Computed values

thermal ALD of ScSi on Sc/Si-terminated ScSi(010) (axes c < a < b) from Sc(MeCp)3, then Si2H6, doses: 10 Pa for 2 s then 100 Pa for 10 s, with 5 s purges
functional: a mean-field microkinetic model on r2SCAN+rVV10//rev-vdW-DF2 (worse than guessing on published processes)
remark: this model missed its lab check; the model has no silicide that is richer in Si; growth from the precursor alone may be false; the precursor already loosens a ligand as it lands; the model has no sink for the precursor's carbon, so any that stays limits growth; no growth of ScSi; that may be false, as this functional puts deposition too far uphill
net growth per cycle (GPC) of Sc at 100 °C: 0.00 atoms/nm²

the reaction MoO2Cl2* → MoOCl2* + O* on Si-terminated Mo3Si(110) precovered with 8.9 Si per nm², 1.35 nm² cell
functional: harmonic transition-state theory on r2SCAN+rVV10//rev-vdW-DF2
remark: the same calculation in rev-vdW-DF2 missed its lab check on clean surfaces' barriers; an adsorbed state may be short-lived; may be too fast, as any rise to the separated fragments isn't counted
log10(kf/s⁻¹) at 200 °C: 7.0
log10(kf/s⁻¹) at 300 °C: 8.0
log10(kf/s⁻¹) at 400 °C: 8.7

Ti5Si3 (pentatitanium trisilicide) [P63/mcm, #193], interstitial N diffusion
functional: PBEsol on rescaled r2SCAN geometries
remark: not checked against measurements
migration energy Em along [001] excluding zero-point energy: 3.25 eV
energy barrier for [001] diffusion with zero-point vibrational energy from r2SCAN: 3.24 eV

HfO2(-111) (monoclinic, hydroxylated, terminal OH 2.3/nm², bridging OH 2.3/nm²), band of the bend of OH bonded to two Hf (the 3rd highest in wavenumber of 3 such; one mode per cell) at the reacting site before the step O-H* + HfCp2Cl2 → O-Hf(C5H5)2Cl* + HCl, lateral cell size 1.3 nm²
functional: rev-vdW-DF2
remark: such values missed their lab check in r2SCAN+rVV10; other bonds also changed, which the equation doesn't show; less sure, as it couples to atoms that were held
harmonic vibrational frequency: 530 1/cm